{"compound": "SnO", "space_group": "Pmn2₁", "method": "r2SCAN", "remark": "doubtful: it includes the strain energy of another functional's geometry", "structural energy difference relative to the Cmc21 form [meV/atom]": -60.03}